CsIBr in Cm was studied in r²SCAN+D3(BJ)-ATM+SOC, where its calculated bandgap equals 1.79 eV.
A (11-20) slab of La$_{2}$LuO$_{6}$Sc in P3m1 (5.6 Å thick film) was studied in hybrid DFT (HSE06), where its calculated bandgap equals 3.71 eV.
Within DFT-PBEsol, a (001) slab of PtV$_{11}$ in Immm (6.2 Å thick film) is found to have a calculated bandgap of 0.00 eV.
Ge3Se5O in P1 was studied in DFT-PBEsol, where its calculated bandgap equals 0.93 eV.
Within hybrid DFT (HSE06), the (100) surface of Ag2CuSnSe4 in I-42m (8.5 Å film) is found to have a calculated bandgap of 0.00 eV.
A (001) slab of CuMgP in P4/nmm (18.3 Å thick film) was studied in DFT (r2SCAN), where its calculated bandgap equals 0.57 eV.
A (110) slab of Fe$_{5}$PdPt$_{4}$ in P4/mmm (3.8 Å thick film) was studied in hybrid DFT (HSE06), where its calculated bandgap equals 0.00 eV.
A two-dimensional crystal of 4H-cadmium(II) bromide (1-layer) was studied in evGW0@PBEsol, where its calculated bandgap equals 5.99 eV. When bulk CdBr2 (R-3m) is measured, the band gap is 4.5 eV.
Pb8Mg2TeS5Se4 in Amm2 was studied in r²SCANh, where its calculated bandgap equals 1.23 eV.
Within r²SCANh, Cd$_{2}$PSb$_{3}$Sn$_{2}$ in C2 is found to have a calculated bandgap of 0.39 eV.
Within DFT-PBEsol, La$_{2}$PdPt$_{3}$Sn$_{2}$ in P3m1 is found to have a calculated bandgap of 0.00 eV.
AsPSe$_{8}$Ti$_{2}$ in C2/m was studied in HSE06+D3(BJ), where its calculated bandgap equals 0.00 eV.
In$_{2}$O$_{9}$Y$_{4}$ in Cm was studied in hybrid DFT (HSE06), where its calculated bandgap equals 3.74 eV.
AlCuNiZn in F-43m was studied in vdW-DF3-opt1, where its calculated bandgap equals 0.00 eV.
Within DFT-PBEsol, a two-dimensional crystal of CdI2-type silicon(IV) sulfide (3L) is found to have a calculated bandgap of 1.31 eV.
PtV in P4/mmm was studied in LDA (VWN), where its calculated bandgap equals 0.00 eV.